DFT results

| compound | space group | functional | remark | net magnetization [μB/atom] |
|---|---|---|---|---|
| tetragonal BaSrNi2O4 | I4/mmm, #139 | DFT-r2SCAN | the magnetic order is undecided | 0.21 |
| rhombohedral Co5AsO8 | R-3m, #166 | r2SCAN+U | - | 0.14 |